{"formula": "Si with 1 Al, 1 H and 1 extra Si added (charge state +2, configuration 324009)", "xc": "PBEsol", "energy from the start [eV]": 0.48}